HSE06 on r2SCAN geometries predicts that an In atom (bonded to 6 O; 3.74 Å from the defect) at interstitial H (charge -1; as H on metal; nearest metals Ga at 1.7 Å, Zn at 1.8 Å, Ga at 2.9 Å, Zn at 2.9 Å and Ga at 3.2 Å) in InGaZnO4 (amorphous) (remark: such values missed their lab check, which had only other elements; a learned potential made the glass; usually not the lowest form at this charge) has a C_Q(¹¹⁵In) of 214 MHz.
PBE0-D3(BJ) predicts that the gas-phase reaction Ru(tBu-amd)2(CO)2 + H2 → RuH(tBu-amd)(CO)2 + HtBu-amd (tBu-amd: N,N'-di-tert-butylacetamidinato) (remark: not checked against measurements) has a reaction enthalpy at 298 K of 42.5 kJ mol⁻¹ and an entropy change of the reaction at 298 K and 1 bar of 123 J/(mol K).